DFT results

With transition-state theory on rev-vdW-DF2//r2SCAN+rVV10, we obtain for the reaction RuO4 → RuO3* + O* at a full inhibitor layer of trimethoxy(propyl)silane (bound by Si(nPr)(OMe)3 → SiC6H15O3* + ½ H2; 1.9 per nm²), less one molecule per cell, on bare Ru(0001) slab (supercell area 1.57 nm², p$_{gas}$ = 10 Pa) (remark: not checked against measurements; an unconfirmed saddle; its electronic state is in doubt; with estimated vibrations) a log10(r$_{net}$ / s⁻¹) per site at 150 °C, competing reactions neglected of 4.3, a log10(r$_{net}$ / s⁻¹) per site at 250 °C, competing reactions neglected of 4.3 and a log10(r$_{net}$ / s⁻¹) per site at 350 °C, competing reactions neglected of 4.2.